Calculated properties

Crystal	Functional	Remark	Standard deviation over sites beside voids of the lowest single-hop barrier (charge 0, H2 moves to another place) [eV]
an interstitial H2 molecule in amorphous In-Ga-Zn oxide (In:Ga:Zn = 4:1:1)	DD-PBE0	a learned potential made the glass; not checked against measurements	0.68